{"formula": "B substituting for Si at the (131) twin boundary in C54 TiSi2", "case": "substituting for Si 2.2 Å from the boundary plane, one solute atom per 0.73 nm², with a the shortest axis and c the longest", "xc": "DFT (r2SCAN)", "remark": "not checked against measurements", "segregation energy E_seg (zero: solute substituting in bulk TiSi2, negative: bound) [eV]": -1.08}